Calculations on randomly placed Nb atoms on Mo sites in molybdenum (Mo) (#229) (c = 6.0/100 per lattice site) with r²SCAN on PBEsol geometries yield an approx. Mo share of PDOS(EF) of 95 % and an approx. Nb share of PDOS(EF) of 5 %.
Calculations on randomly placed Si atoms on Y sites in yttrium monosilicide (YSi) (#63) (6.2 defects per 100 lattice sites, i.e. 12% of the Y sublattice) with r²SCAN on PBEsol geometries (remark: many defects may have changed form on relaxing) yield an approx. Y share of PDOS(EF) of 81 % and an approx. Si share of PDOS(EF) of 19 %.
Calculations on randomly placed S atoms on Al sites in nickel monoaluminide (NiAl) (#221) (6.1 defects per 100 lattice sites, i.e. 12% of the Al sublattice) with r²SCAN on PBEsol geometries (remark: many defects may have changed form on relaxing; not fully relaxed) yield an approx. Ni share of PDOS(EF) of 88 %, an approx. Al share of PDOS(EF) of 8 % and an approx. S share of PDOS(EF) of 4 %.
With r²SCAN on PBEsol geometries, we obtain for randomly placed F atoms on N sites in ditantalum nitride (Ta2N) (#164) (12.1 defects per 100 lattice sites, i.e. 36% of the N sublattice) (remark: the lattice partly rebuilt itself on relaxing; a cell changed shape, which a film might not allow) an approx. Ta share of PDOS(EF) of 96 %, an approx. N share of PDOS(EF) of 2 % and an approx. F share of PDOS(EF) of 2 %.